{"compound": "Ta/Cu(111) (single adatom, B step, triangular microfacet)", "method": "r2SCAN+rVV10", "remark": "this method missed its lab check on barriers; the adatom is metastable, as it's lower once it enters or rearranges the surface; functionals disagree on its spin", "upper-terrace diffusion barrier (hopping) [eV]": 0.065, "ledge diffusion barrier, hopping at the foot of the step [eV]": 0.327, "step-down diffusion barrier via the hopping mechanism, relative to the upper-edge site [eV]": 1.038, "ES barrier for descent by hopping, E_saddle(step) − E_saddle(terrace) [eV]": 0.972, "exchange barrier for interlayer transport down the step, measured from the upper-edge site [eV]": 0.054, "ESB for descent by exchange (descent transition state relative to terrace transition state) [eV]": -0.011}
{"compound": "single Ir atom adsorbed at a close-packed step of Rh(100)", "method": "DFT (PBEsol)", "remark": "the same calculation in r2SCAN+rVV10 missed its lab check on barriers", "upper-terrace diffusion barrier (hopping) [eV]": 1.286, "ledge diffusion barrier, hopping at the foot of the step [eV]": 0.950, "step-down diffusion barrier via the hopping mechanism, relative to the upper-edge site [eV]": 1.627, "ES barrier for descent by hopping, E_saddle(step) − E_saddle(terrace) [eV]": 0.434, "exchange barrier for interlayer transport down the step, measured from the upper-edge site [eV]": 0.962, "ESB for descent by exchange (descent transition state relative to terrace transition state) [eV]": -0.231}